Ag1 Cu1 Sc2 Te4 in R3m, temperature: 900, bands: hse06, carriers: electrons, doping: 19
functional: AMSET without the carriers' screening of phonons (r2SCAN's bands fitted to HSE06's, with spin-orbit coupling)
mobility of electrons at 900 K by AMSET: 12 cm²/(V s)
mobility of electrons at 900 K by AMSET along the second-best axis: 15 cm²/(V s)
share of polar phonons in the pure crystal's scattering of electrons at 900 K: 93 %
rate at which polar phonons scatter electrons in the pure crystal at 900 K: 179.3 per ps
mobility with 10¹⁹ electrons per cm³ at 900 K by AMSET: 11 cm²/(V s)
conductivity with 10¹⁹ electrons per cm³ at 900 K by AMSET: 19 S/cm

Ag1 B2 Cu1 Se4 in I-4, temperature: 900, carriers: electrons, doping: 19
functional: AMSET, without screening, in r2SCAN with spin-orbit coupling
mobility of electrons at 900 K by AMSET: 34 cm²/(V s)
Seebeck coefficient with 10¹⁹ electrons per cm³ at 900 K by AMSET: -454 μV/K
peak power factor with electrons at 900 K by AMSET: 32.2 μW/(cm K²)

ordered GeSe0.5S0.5 in Pmc21, temperature: 900, bands: hse06, carriers: electrons, doping: 19
functional: AMSET without the carriers' screening of phonons (r2SCAN's bands fitted to HSE06's, with spin-orbit coupling)
mobility of electrons at 900 K by AMSET: 17 cm²/(V s)
mobility of electrons at 900 K by AMSET along the second-best axis: 16 cm²/(V s)
share of polar phonons in the pure crystal's scattering of electrons at 900 K: 79 %
rate at which polar phonons scatter electrons in the pure crystal at 900 K: 165.0 per ps
mobility with 10¹⁹ electrons per cm³ at 900 K by AMSET: 16 cm²/(V s)
conductivity with 10¹⁹ electrons per cm³ at 900 K by AMSET: 26 S/cm

Cu1 O1 Tl1 in I4/m
functional: AMSET without the carriers' screening of phonons (r2SCAN's bands fitted to HSE06's, with spin-orbit coupling)
mobility of electrons at 900 K by AMSET: 20 cm²/(V s)
peak power factor with electrons at 900 K by AMSET: 5.9 μW/(cm K²)
Seebeck coefficient with 10¹⁹ electrons per cm³ at 900 K by AMSET: -319 μV/K
peak figure of merit with electrons at 900 K for an assumed lattice: 0.38
mobility of electrons at 900 K by AMSET along the second-best axis: 25 cm²/(V s)
rate at which polar phonons scatter electrons in the pure crystal at 900 K: 249.1 per ps

Ba1 Bi1 K1 O7 U1 in Imma, temperature: 900, bands: hse06, carriers: electrons, doping: 19
functional: AMSET without the carriers' screening of phonons (r2SCAN's bands fitted to HSE06's, with spin-orbit coupling)
mobility of electrons at 900 K by AMSET: 1 cm²/(V s)
mobility of electrons at 900 K by AMSET along the second-best axis: 0.0 cm²/(V s)
share of polar phonons in the pure crystal's scattering of electrons at 900 K: 95 %
rate at which polar phonons scatter electrons in the pure crystal at 900 K: 1162.9 per ps
mobility with 10¹⁹ electrons per cm³ at 900 K by AMSET: 1 cm²/(V s)
conductivity with 10¹⁹ electrons per cm³ at 900 K by AMSET: 1 S/cm

NiAs-type MgTe in P63/mmc
functional: AMSET without the carriers' screening of phonons (r2SCAN's bands fitted to HSE06's, with spin-orbit coupling)
mobility of electrons at 900 K by AMSET: 26 cm²/(V s)
peak power factor with electrons at 900 K by AMSET: 10.1 μW/(cm K²)
Seebeck coefficient with 10¹⁹ electrons per cm³ at 900 K by AMSET: -337 μV/K
peak figure of merit with electrons at 900 K for an assumed lattice: 0.57
mobility of electrons at 900 K by AMSET along the second-best axis: 23 cm²/(V s)
rate at which polar phonons scatter electrons in the pure crystal at 900 K: 224.1 per ps

B-V2O5, temperature: 900, bands: hse06, carriers: electrons, doping: 19
functional: AMSET without the carriers' screening of phonons (r2SCAN's bands fitted to HSE06's, with spin-orbit coupling)
mobility of electrons at 900 K by AMSET: 3 cm²/(V s)
mobility of electrons at 900 K by AMSET along the second-best axis: 2 cm²/(V s)
share of polar phonons in the pure crystal's scattering of electrons at 900 K: 99 %
rate at which polar phonons scatter electrons in the pure crystal at 900 K: 415.5 per ps
mobility with 10¹⁹ electrons per cm³ at 900 K by AMSET: 3 cm²/(V s)
conductivity with 10¹⁹ electrons per cm³ at 900 K by AMSET: 4 S/cm

Cu2ZnO4 in I41/amd
functional: AMSET without the carriers' screening of phonons (r2SCAN's bands fitted to HSE06's, with spin-orbit coupling)
mobility of electrons at 900 K by AMSET: 5 cm²/(V s)
peak power factor with electrons at 900 K by AMSET: 25.1 μW/(cm K²)
Seebeck coefficient with 10¹⁹ electrons per cm³ at 900 K by AMSET: -594 μV/K
peak figure of merit with electrons at 900 K for an assumed lattice: 1.26
mobility of electrons at 900 K by AMSET along the second-best axis: 7 cm²/(V s)
rate at which polar phonons scatter electrons in the pure crystal at 900 K: 253.1 per ps